Computed values

ZrNbRu2 in P4/mmm, neutral Nb-on-Zr antisite, 32-atom cell / r2SCAN / mean radial displacement of the defect's first coordination shell (positive outward) 0.075 Å / maximum change in position of a host atom 0.165 Å
Ti2Ni(100) surface in I4/mcm, 11.9 Å film / HSE06 / workfunction 3.20 eV
La4Pd2Ag5(100) surface in P2/m, 22.1 Å film / PBEsol / workfunction 3.60 eV
PbCdSeTe in R3m, As on the Te site (As_Te), 1 in 7 / revTPSS (remark: doubtful: it includes the strain energy of another functional's geometry) / substitutional energy 1.62 eV